DFT results

r²SCAN+rVV10 predicts that the ligand transfer F* + Ga(CH3)3 → CH3* + GaF(CH3)2, which hands CH3 to a top Al atom (originally bonded to 6 F) on α-AlF₃(011̄2) at the hexacoordinated surface site (1.92 nm² cell) (remark: the saddle may be that of another motion) has a C-Al distance at the transition state (a bond that the reaction forms) of 3.36 Å, a Ga-F distance at the transition state (a bond that the reaction forms) of 3.00 Å, a Ga-C distance at the transition state (a bond that the reaction breaks) of 1.97 Å, a F-Al distance at the transition state (a bond that the reaction breaks) of 2.24 Å and a lower bound on the transition state's imaginary frequency of 120 cm-1.